DFT results

Formula	Symmetry	System	Functional	Remark	Result
Al2Y2C3	R-3m, #166	neutral vacant Al site (Va_{Al})	r²SCAN	-	vacancy-induced change in total magnetic moment 0.00 μ_B
Pb2P2S6	P21/c, #14	-	r²SCAN	-	E_f -0.55 eV atom⁻¹
PtTi2O6	P42/mnm	-	r²SCAN	-	B_0 243 GPa
YNa3Br6	P21/c, #14	-	HSE	-	calculated minimum direct band gap 5.54 eV
(10-10) NiCs2C2 surface	P-3m1, #164	-	r²SCAN	on (10−10), next to Ni	dissociative adsorption barrier of gas-phase H2 (r2SCAN) 0.11 eV; r2SCAN activation energy for dissociation of adsorbed H2 0.21 eV; E_TS(H2 dissociation, r²SCAN) 0.11 eV; final-state energy for H2 dissociation onto adjacent sites (r2SCAN) 0.06 eV
CrAg2O2	P-3m1, #164	-	r²SCAN	-	net magnetization 0.55 Bohr magnetons per atom
Ba4CeMn3(PO4)8	C2/m	-	r²SCAN+U	-	volume per atom 13.8 Å3/atom
(010) RhLuO3 surface	Pnma, #62	-	r²SCAN	may be polar	specific surface energy 2.14 J/m^2
Hf7Al2C5	R-3m	(0001) surface	r²SCAN	-	specific surface energy 2.10 J/m^2
La2SiO4Te	Pbcm	(001) surface	r²SCAN	-	specific surface energy 0.72 J/m^2
NaCd2AlO4	Pmn21	Li on Cd's site	the study of a defect (r²SCAN, against HSE06's band edges, with one trapped carrier's self-interaction removed)	-	dopant formation energy at mid-gap 1.21 eV
Sn8In31SbS32	R3, #146	-	HSEsol	-	volume per atom 26.4 Å3/atom